compound; space group; case; functional; remark; surface energy [J/m²]; experiment
niningerite (MgS); -; (110) facet, thickness t = 11.0 Å; PET-OMAD-S (machine-learned potential); -; 0.98; -
Zr-Ga compound ZrGa3; #139; (100) facet, thickness t = 7.8 Å; r2SCAN; doubtful: it includes the strain energy of another functional's geometry; 1.63; -
Ga3NAs2; I-4m2; (100) surface, 5.7 Å film; PET-OMat-S (machine-learned potential); -; 0.59; -
GaAlS3 (gallium aluminum sulfide); #12; (010) facet, thickness t = 5.4 Å; PW91; doubtful: it includes the strain energy of another functional's geometry; 0.13; -
FeSe (iron selenide); #194; (11-20) facet, thickness t = 3.7 Å; r2SCAN; doubtful: it includes the strain energy of another functional's geometry; 0.19; -
ScVSi2 (scandium vanadium silicide); #31; (100) facet, thickness t = 3.6 Å; PBEsol; doubtful: it includes the strain energy of another functional's geometry; 1.94; -
LuScP2 (lutetium scandium phosphide); #123; (110) facet, thickness t = 8.2 Å; PBE; -; 0.76; -
BiSeI; #62; (010) facet, thickness t = 4.2 Å; LDA; doubtful: it includes the strain energy of another functional's geometry; 0.31; -
In4GaSb5 (indium gallium antimonide); #44; (100) facet, thickness t = 4.6 Å; PBEsol; -; 0.39; -
hcp Cu; #194; (0001) facet, thickness t = 8.3 Å; PBE; doubtful: it includes the strain energy of another functional's geometry; 1.26; Cu (Fm-3m): mean surface energy = 1.78 J/m²
V-W compound VW3; #65; (010) facet, thickness t = 4.4 Å; PET-MAD-S 1.6 (machine-learned potential); -; 3.40; -
Cd3ZnTe4 (cadmium zinc telluride); #8; (010) facet, thickness t = 4.5 Å; r2SCAN; doubtful: it includes the strain energy of another functional's geometry; 0.21; -
fluorite-type CoSi2; -; (110) facet, thickness t = 9.5 Å; WC; doubtful: it includes the strain energy of another functional's geometry; 1.94; -
Al2NP; P3m1; (11-20) surface, 3.5 Å film; LDA; -; 0.58; -
In2PSb; #156; (11-20) facet, thickness t = 4.4 Å; RPBE; doubtful: it includes the strain energy of another functional's geometry; 0.22; -
Ni-Fe compound NiFe; #166; (10-10) facet, thickness t = 4.3 Å; PBEsol; -; 2.63; -